Computed values

intermetallic TiIrAgGa [#216]; PBEsol+DMFT; largest lasting moment of a d shell in the paramagnet: 0.182 μB; largest instantaneous moment of a d shell: 1.567 μB; mass enhancement of the quasiparticles: 1.107
intermetallic Zr2CuPdAl2 [#12]; PBEsol+DMFT; largest lasting moment of a d shell in the paramagnet: 0.021 μB; largest instantaneous moment of a d shell: 0.767 μB; mass enhancement of the quasiparticles: 1.003
Sn2WMoS8 [P3m1]; PBEsol+DMFT; largest lasting moment of a d shell in the paramagnet: 0.000 μB; largest instantaneous moment of a d shell: 1.756 μB; mass enhancement of the quasiparticles: 1.043
intermetallic Lu2ZrRh [#123]; PBEsol+DMFT; largest lasting moment of a d shell in the paramagnet: 0.073 μB; largest instantaneous moment of a d shell: 1.185 μB; mass enhancement of the quasiparticles: 1.023